First-principles data

| Formula | Case | Method | Remark | log10 of the net rate per site in s⁻¹ at 150 °C, ignoring competing reactions | log10 of the net rate per site in s⁻¹ at 250 °C, ignoring competing reactions | log10 of the net rate per site in s⁻¹ at 350 °C, ignoring competing reactions |
|---|---|---|---|---|---|---|
| a-SiO2 (4.1 OH/nm²) | reaction O-H* + Ru(tmm)(CO)3 → O-Ru(CO)3(tmm·H)* (Ru(tmm)(CO)3 = tricarbonyl(trimethylenemethane)ruthenium) at a full inhibitor layer of pivalic acid (bound by tBuCOOH + OH* → C5H9O2* + H2O; 2.8 per nm²), less one molecule per cell,, 1.45 nm² cell, gas at 10 Pa | transition-state theory on rev-vdW-DF2//r2SCAN+rVV10 | not checked against measurements; an unconfirmed saddle; one patch of a glass that a learned potential made; the product can fall back, so it assumes a further step that takes 1 s; the slab has a lower form; with estimated vibrations | -12.5 | -12.1 | -12.5 |
| clean (110) facet of W | reaction Mo(NtBu)2(NMe2)2 → Mo(NtBu)(NMe2)2* + NtBu* (Mo(NtBu)2(NMe2)2 = bis(tert-butylimido)bis(dimethylamido)molybdenum) at a full inhibitor layer of butylphosphonic acid (bound by BuPO3H2 → PC4H10O3* + ½ H2; 5.4 per nm²), less one molecule per cell,, 1.48 nm² cell, gas at 10 Pa | transition-state theory on optB88-vdW//r2SCAN+rVV10 | not checked against measurements; a surface atom is drawn up, over an unknown barrier; from a constrained structure, not a true saddle; the final products' energy is unknown; the reference layer relaxed to a lower form; the top may be a constrained point on the way into the layer; with estimated vibrations | -105.3 | -86.4 | -73.6 |
| NH2/NH-terminated amorphous Si3N4 (4.3 NH2/nm², 4.3 NH/nm²) | reaction Mo(CO)6 → MoC6O6(NH2)* (in which the surface's Si-N bond parts, with what it took from the surface in brackets) at a full inhibitor layer of butylamine (bound by BuNH2 → C4H11N*; 1.7 per nm²), less one molecule per cell,, 1.16 nm² cell, gas at 10 Pa | transition-state theory on rev-vdW-DF2//r2SCAN+rVV10 | not checked against measurements; its edge-sharing tetrahedra may be unusually reactive; one patch of a glass that a learned potential made; the slab has a lower form; with estimated vibrations | -10.3 | -8.7 | -8.2 |
| amorphous Al2O3 with 7.2 OH per nm² | reaction O-[C3H9Si]* + AlMe2(OiPr) → O-AlMe(OiPr)* + [C3H9Si]Me (AlMe2(OiPr) = isopropoxodimethylaluminium) at a full inhibitor layer of (dimethylamino)trimethylsilane (bound by SiMe3(NMe2) + H* → SiC3H9* + C2H7N; 2.7 per nm²), 1.11 nm² cell, gas at 10 Pa | transition-state theory on r2SCAN+rVV10 | not checked against measurements; one patch of a glass that a learned potential made; the slab has a lower form; with estimated vibrations | -8.7 | -8.2 | -7.8 |